DFT results

Within SCAN, Fe₂CsSiAs in I4mm, no. 107 (NM calculation) (remark: doubtful: it includes the strain energy of another functional's geometry) is found to have a ΔE relative to the FM-initialized calculation of 304.9 meV per Fe atom.

Fe₂BiScO₆ in R3, no. 146 (NM calculation) was studied in r2SCAN meta-GGA (remark: doubtful: it includes the strain energy of another functional's geometry), where its ΔE relative to the FM-initialized calculation equals 769.6 meV per Fe atom.

Within WC, YFeAsS in P4/nmm, no. 129 (AFM, alternating (001) planes) (remark: doubtful: it includes the strain energy of another functional's geometry) is found to have a ΔE relative to the FM-initialized calculation of 2.68 meV per Fe atom.

Within r2SCAN meta-GGA, LaFe3Si2 in P6/mmm (no spin) (remark: doubtful: it includes the strain energy of another functional's geometry) is found to have a ΔE relative to the FM-initialized calculation of 360.2 meV per Fe atom.